r²SCAN-D4/SMD//B3LYP-D4 with no outer waters and a literature proton hydration energy run on reaction [Sb(H3SiO4)(OH)2(H2O)](aq) ⇌ [Sb(H2SiO4)(OH)2(H2O)]⁻(aq) + H⁺(aq), ligand, in any protonation state: silicate (remark: the same calculation in ωB97M-V/SMD missed its lab check; the method's mean absolute error on like measurements is 4.0 log units) finished: pKa at 25 °C = 11.5
transition-state theory on r²SCAN+rVV10 run on amorphous SiOₓ with x = 1.5 (modelled as Si44O66), reaction Si-O + H2O → Si-OH + H-O of one molecule with one Si-O bond, at one 1.63 Å bond picked for a low product, with the attacked Si bonded to 4 O, and the leaving O to 2 Si at an angle of 153° to the bond (remark: not checked against measurements; the glass is a bond-switching model; no tunnelling or back reaction) finished: log10 of the prefactor in s⁻¹ (including the zero-point term, 25 °C) = 13.9, log10 of the rate constant in s⁻¹ (once the molecule is beside the bond, 400 °C) = 1.7, log10 of the rate per bond in s⁻¹ (in equilibrium with the gas at 1 bar, 400 °C) = -1.3, log10 of the prefactor in s⁻¹ (including the zero-point term, 400 °C) = 12.9, log10 of the rate constant in s⁻¹ (once the molecule is beside the bond, 900 °C) = 6.1, log10 of the rate per bond in s⁻¹ (in equilibrium with the gas at 1 bar, 900 °C) = 1.5
HSE06 ΔSCF on r²SCAN+rVV10 geometries run on hydroxylated m-HfO2(-111) with terminal and bridging OH coverages of 2.3 and 2.3 nm⁻², O atom (bonded to C and Hf, and to Hf of the surface) of intact adsorbed Hf(MeCp)2Me(OMe), surface concentration Γ = 0.76 nm⁻² (remark: not checked against measurements) finished: core-level O 1s binding-energy shift (relative to O bonded to C and Hf in gaseous Hf(MeCp)2Me(OMe)) = 0.21 eV
ωB97M-V//ωB97X-D3(BJ) run on gaseous IrCp(CO)(OH2), name: aqua(carbonyl)(cyclopentadienyl)iridium finished: Ir 5d share of the extra electron's orbital in the fragmented anion = 52 %, C 2p share of the extra electron's orbital in the fragmented anion = 37 %, O 2p share of the extra electron's orbital in the fragmented anion = 8 %, root-mean-square radius of the extra electron's orbital in the fragmented anion = 1.9 Å
r²SCAN+rVV10//rev-vdW-DF2 run on bond scission of adsorbed CH2C(CH)OH that gives CH2C(CH)O* and H* on ruthenium (10-11) (remark: the same calculation in rev-vdW-DF2 missed its lab check) finished: activation barrier from the adsorbed reactant = 0.93 eV
HSE06 hybrid DFT run on sinoite (Si2N2O), H_i-H_i complex, most favourable atomic arrangement for each defect charge (remark: not checked against measurements) finished: change in formation energy at a hydrostatic volume change of -1.5% (charge 0) = 76 meV, change in formation energy at a hydrostatic volume change of +1.5% (charge 0) = -64 meV, change in formation energy at -2% biaxial strain in the (001) plane (charge 0) = 207 meV, change in formation energy at +2% biaxial strain in the (001) plane (charge 0) = -128 meV, change in formation energy at -1% strain under uniaxial stress along [100] (charge 0) = 10 meV, change in formation energy at +1% strain under uniaxial stress along [100] (charge 0) = -9 meV
TASK on r²SCAN+rVV10 geometries run on shorted HfO2-based FeCAP (Pca21 phase, (001) orientation) with MoSi2(001) electrodes terminated by silicon, 8 cation planes thick, tetragonal MoSi2 strained to fit the film, abrupt single-domain model, polarization counted from cubic fluorite (remark: the same calculation in HSE06 missed its lab check) finished: electron barrier (interface that the polarization points away from) = 2.38 eV, electron barrier (interface that the polarization points toward) = 3.16 eV, hole barrier (interface that the polarization points away from) = 3.52 eV, hole barrier (interface that the polarization points toward) = 2.75 eV
r²SCAN+rVV10//rev-vdW-DF2 run on bond scission of adsorbed SiHCl that gives SiH* and Cl* on iridium (111) (remark: not checked against measurements) finished: reaction energy (each species adsorbed separately) = -0.33 eV
rev-vdW-DF2 run on CH3CH adsorbed on Al/Sc-terminated Al3Sc(111) (remark: this method missed its lab check) finished: formation energy (against CH4(g) and H2(g)) = 1.02 eV
rev-vdW-DF2//r²SCAN+rVV10 run on initially bare TiN(100) after substitution of 1.4 N per nm², each by 3 Cl, reaction N(surface) + 3/2 Cl2(g) → 3 Cl(surface) + 1/2 N2(g), surface unit cell of 0.71 nm² (remark: not checked against measurements) finished: mean reaction energy (from zero up to this coverage) = -4.99 eV
r²SCAN+rVV10//rev-vdW-DF2 run on Ta–ligand bond scission in Ta(N(CH3)2)* forming Ta* and N(CH3)2* on TaSi2(10-12) with Si termination (remark: this method puts whole depositions too far uphill) finished: reaction energy (each species adsorbed separately) = 0.67 eV
DD-PBE0 on HSE06 geometries run on alpha-quartz SiO2, Mg_Si-P_Si complex, charge 0, spin 1/2, about C1 symmetry, nucleus: Si with 4 O at 1.60 to 1.65 Å, 1.65 Å from the atom with the most spin (remark: HSE06, which gave the structure, may spread the hole too far) finished: net spin on the atom (in its Voronoi cell) = -0.005 electrons
a collision-limit estimate on CCSD(T)//PBE0-D3(BJ) run on gas-phase reaction ZnMeI → ZnI + Me (remark: not checked against measurements) finished: log10 of an upper bound on the high-pressure rate constant in s⁻¹ (200 °C) = -16.6, log10 of an upper bound on the high-pressure rate constant in s⁻¹ (300 °C) = -10.6, log10 of an upper bound on the high-pressure rate constant in s⁻¹ (400 °C) = -6.4
rev-vdW-DF2 run on Ru(EtCp)2 adsorbed on bare NiAl(110), coverage 1.08 per nm², intact (remark: the same calculation in r2SCAN+rVV10 missed its lab check) finished: adsorption energy (negative if bound) = -0.88 eV
r²SCAN+rVV10 run on otherwise clean Si(001)-(2×1) with one subsurface P atom directly below the reaction site, reaction SiH2Cl* → SiH2* + Cl* (decomposition of an adsorbed fragment; the group's Cl moves to a surface Si atom that is three or more bonds from its site, and its Si atom bonds to a surface Si atom that is two bonds from its site) at the two atoms of one dimer (Si-SiH2Cl and Si-Cl), surface cell area 2.36 nm² (remark: a state with two lone dangling bonds may have a lower, spin-polarized form; its electronic state is in doubt) finished: length of the new Cl-Si bond in the product = 2.08 Å, length of the new Si-Si bond in the product = 2.40 Å
LAK with a full core hole on r²SCAN geometries run on amorphous In-Ga-Zn oxide (In:Ga:Zn = 1:2:1), O atom (neighbours Ga at 1.85 Å (which has 5 O), Zn at 1.91 Å (4 O), In at 2.13 Å (7 O)), defect-free, quenched sample 2, 1 eV broadening, energy scale calibrated to ZnO's measured peak (remark: such values missed their lab check; a learned potential made the glass) finished: onset of the O K-edge absorption (where the cross-section reaches 0.25 Mb) = 531.81 eV, centroid of the O K-edge absorption (over 528 to 548 eV) = 539.04 eV, peak energy of the O K-edge absorption (1st of 3 peaks) = 533.7 eV, peak energy of the O K-edge absorption (2nd of 3 peaks) = 538.6 eV, peak energy of the O K-edge absorption (3rd of 3 peaks) = 547.0 eV